Computed values

With vdW-DF3-opt2, we obtain for LiPbSb (F-43m) a lowest optical-branch frequency at the BZ center (negative for an imaginary mode) of 100.6 1/cm. With PET-OMat-S (machine-learned potential), we obtain for YAlIn2N4 (P-42m) a lowest optical-branch frequency at the BZ center (negative for an imaginary mode) of 116.2 1/cm.